DFT results

We ran PBE0@PBE on orthorhombic TaNbO$_5$ (space group Pmc2$_1$) (-1.5% biaxial strain in the (001) plane) and found that its calculated E$_g$ is 5.39 eV.